Simulation summary

Crystal & Space group & Case & Method & Energy of substitution [eV] \\
\hline
C54 titanium disilicide & Fddd, no. 70 & Mg$_{\mathrm{Ti}}$ defect, on 1 of 12 sublattice sites & PET-OMat-S (machine-learned potential) & 2.90 \\
monoclinic TaMoS$_{3}$Se & Cm, no. 8 & I$_{\mathrm{S}}$ defect (site 1 of 3), on 1 of 18 sublattice sites & r²SCAN+D3(BJ) & 0.81 \\